DFT results

Within LDA, CaSrHf2O6 [P4/mmm] (at 12 GPa) is found to have a calculated smallest valence-to-conduction band gap at the same k-point of 3.839 eV.